DFT results

| Formula | System | Method | Remark | Minimum bond distance r_min(O–Ga) [Å] | Maximum bond distance r_max(O–Ga) [Å] | d(O–Al_ads) [Å] |
|---|---|---|---|---|---|---|
| hydroxylated β-Ga₂O₃(010) at a terminal OH coverage of 5.8 nm⁻² and a bridging OH coverage of 5.8 nm⁻² | surface O atom (bonded to 2 Ga, and to Al of the adsorbate; 1.8 Å below the adsorbate-free surface's top heavy atom) beside the adsorbed product of the step O-H* + AlMe2(OiPr) → O-AlMe(OiPr)* + CH4, adsorption density 0.73 nm⁻² | r2SCAN+rVV10 | the product may have lower forms | 1.81 | 1.93 | 1.81 |